DFT results

According to HISS, the (001) surface of VOF [P41212] (12.1 Å film) has an electron affinity of 2.59 eV.
At the r²SCAN level, a neutral interstitial H atom in VW7 [P4/mmm] (in the vanadium-rich limit, using a cell of 32 atoms) shows a formation energy of 0.52 eV.
According to r2SCAN+D3(BJ)+SOC, a (10-10)-oriented surface of Ag3In [P63/mmc] (thickness t = 10.2 Å) (remark: doubtful) has a density of states within about 0.2 eV of the Fermi level of 0.293 states/eV per atom.
According to rev-vdW-DF2, CuZn3Ga [Cmcm] has a density of states within about 0.2 eV of the Fermi level of 0.212 states/eV per atom.
According to HSE06, Pb substituting for Ba (site 2 of 3) in Ba5Hf4S13 [I4/mmm] (1 in 10) has a calculated widest gap near the Fermi level of 1.392 eV and a calculated gap between filled and empty levels of 1.392 eV.
According to GAM, FePd3Cu [Cmcm] has a density of states within about 0.2 eV of the Fermi level of 0.528 states/eV per atom, a spin polarisation near the Fermi level of -52.26 % and a largest spin moment on one atom of 3.348 μB.
At the HSE12 level, the (010) surface of Pb3SeTe2 [Pmmn] (9.5 Å film) shows a calculated smallest direct gap of 1.495 eV.
According to r2SCAN+D3(BJ), a neutral P interstitial in In4N3P [Pm] (32-atom cell) has a calculated widest gap near the Fermi level of 0.312 eV and a calculated gap between filled and empty levels of 0.216 eV.
In experiments on undoped TiS2 (1T, P-3m1), the band gap is 0.17 eV. At the PBEsol level, a neutral S vacancy (site 1 of 2) in TiS2 [I4/m] (36-atom cell) (remark: doubtful: the moment doesn't fit the electron count, so bands are partly filled on this k-mesh) shows a calculated widest gap near the Fermi level of 0.279 eV and a calculated gap between filled and empty levels of 0.000 eV.
At the PBEsol level, ordered In0.5Ga0.25Al0.25Sb [Pm] shows a calculated gap between filled and empty levels of 0.000 eV.
At the r²SCAN level, Ge substituting for As (8-fold site) in Ca6As3O2 [Fmmm] (1 in 9) shows a substitution energy of 2.46 eV.
According to rVV10, a 2D sheet of AuSb2S2 [P21/m] (2 ML) (remark: doubtful: the k-mesh, or the interpolation on it, may be too coarse) has a density of states within about 0.2 eV of the Fermi level of 0.243 states/eV per atom.
According to PET-MAD-S 1.6 (machine-learned potential), ZrWMoN2 [Cc] has a formation energy of -0.75 eV per atom.
According to HSE06, substitutional vanadium on the Fe site in LiLa2FeO6 [R-3] (site fraction 1/4) (remark: not the ground state) has a calculated widest gap near the Fermi level of 2.565 eV, a calculated gap between filled and empty levels of 2.565 eV, a net spin moment of the cell of 9 μB and a largest spin moment on one atom of 2.742 μB.
At the r2SCAN+D3(BJ) level, the (110) surface of Sc6S5 [C2/m] (5.2 Å film) shows a surface energy of 1.43 J/m².
According to OFR2, neutral interstitial B in Sc4BBrCl4 [C2/m] (30-atom simulation cell) has a density of states within about 0.4 eV of the Fermi level of 0.342 states/eV per atom.
According to r²SCAN, a neutral Se-site vacancy in Cu2CdSnS3Se [Cm] (supercell size: 32 atoms, reference: pure elements) has a formation energy of 1.70 eV.
At the DD-r2SCANH level, CsAlH2 [Cmcm] shows a calculated widest gap near the Fermi level of 1.968 eV and a calculated gap between filled and empty levels of 1.968 eV.
According to r²SCAN, substitutional Ga on the Ge site (site 1 of 2) in ordered Hf0.5Ti0.5GeO4 [P2] (site fraction 1/8) has a lattice constant a of 4.554 Å, a lattice constant b of 5.471 Å, a lattice constant c of 4.926 Å, a mean distance from the doped site to its 6 nearest neighbours of 1.989 Å and a change in volume per atom of 0.787 %.
According to PBEsol, a (100)-oriented surface of KCuFCl2 [I4/mcm] (thickness t = 3.5 Å) has a surface energy of 0.20 J/m².
According to r²SCAN, a film with its surfaces parallel to the (001) planes of Au5Zn2Ga2 (thickness ≈ 10 Å, indices referred to the ordered cell, Cu substituted for the outermost Au) has a calculated band gap of 0.00 eV.
According to DD-r2SCANH, CsKAgSb [Ama2] has a calculated widest gap near the Fermi level of 2.287 eV and a calculated gap between filled and empty levels of 2.287 eV.
According to r2SCAN-L, Y6CSe5 [C2/m] (remark: doubtful: it includes the strain energy of another functional's geometry) has a formation energy of -1.76 eV per atom.
At the PBEsol level, substitutional Cd on the Al site in 211 MAX phase Nb2AlC (site fraction 1/8) shows a substitution energy of 1.03 eV.
At the PBEsol level, Nb3VO8 [Pm] (remark: doubtful) shows a formation energy of -2.48 eV per atom.
According to r2SCAN+SOC, substitutional Zn on the In site (site 2 of 3) in In3Al2N3P2 [Cm] (site fraction 1/9) (remark: doubtful: it includes the strain energy of another functional's geometry) has a substitution energy of 0.18 eV.
According to PBEsol, KNa2P [Pmmn] has a bulk modulus of 17 GPa.
According to r²SCAN, a (101)-oriented surface of FeCo3Ga2 [P4/mmm] (thickness t = 8.1 Å) has a density of states within about 0.2 eV of the Fermi level of 0.428 states/eV per atom and a largest spin moment on one atom of 3.161 μB.
At the r²SCAN level, a (10-10)-oriented surface of Nb4W3Mo2 [P-3m1] (thickness t = 15.6 Å) shows a calculated band gap of 0.00 eV.
At the r²SCAN level, substitutional P on the Te site in NaLiTe [Pnma] (site fraction 1/8) shows a net spin moment of the cell of 0.998 μB and a largest spin moment on one atom of 0.290 μB.
At the r²SCAN level, the (100) surface of Al5P2As3 [C2] (13.3 Å film) shows an ionization energy of 5.13 eV.
At the vdW-DF2 level, a (100)-oriented surface of Ru4Ir4Co [I4/mmm] (thickness t = 8.0 Å) shows a magnetic moment of 0.09 μB per atom.